Computed values

Crystal  Symmetry  Functional  Absorption of a small sphere in water (400 to 700 nm) [μm²/μm³]  Absorption of a small sphere in water (700 to 1350 nm) [μm²/μm³]
Au2Zn  P6_3/mmc  DFT-r2SCAN  25  2.5
AgAl2Sc4Zn  R-3m  DFT-r2SCAN  18  4.9
Ga2GeLaPd  Imm2  DFT-r2SCAN  14  4.5
Sr2CaSn8  C2/m  DFT-r2SCAN  12  4.8